Calculated properties

compound & space group & functional & density [g/cm³] & mean distance to the nearest neighbour [Å] & lattice constant a [Å] & mean distance from the Al site to its 12 nearest neighbours [Å] \\
\hline
Sc3Al & Pm-3m & r2SCAN & 3.100 & 3.130 & 4.426 & 3.130 \\